With LAK on r2SCAN geometries, we obtain for a Ga atom (bonded to 5 O; to 6 O without the defect; 2.17 Å from the defect) at an O vacancy (charge +2; the missing O was bonded to 3 Ga; nearest metals Ga at 1.7 Å, Ga at 2.1 Å, Ga at 2.2 Å, Ga at 2.5 Å and Ga at 3.3 Å) in a-InGaO (In:Ga = 1:5) (remark: such values missed their lab check; a learned potential made the glass) a ⁷¹Ga quadrupolar coupling constant C_Q of 23.9 MHz.
With HSE06 on r2SCAN geometries, we obtain for a Ga atom (with a share of the trapped electrons; neighbours O at 1.84, 1.93 and 2.10 Å; nearest metal Ga at 2.49 Å; 1.67 Å from the defect) at an O vacancy (charge 0; the missing O was bonded to 3 Ga; nearest metals Ga at 1.2 Å, Ga at 1.7 Å, Ga at 2.6 Å, Ga at 3.1 Å and Ga at 3.1 Å) in a-GaZnO (Ga:Zn = 5:1) (remark: such values missed their lab check; a learned potential made the glass; includes a lasting rearrangement of the glass; the sign means little, as η is near 1) a ⁷¹Ga quadrupolar coupling constant C_Q of 28.9 MHz and a quadrupolar asymmetry parameter η$_{Q}$ of 0.89.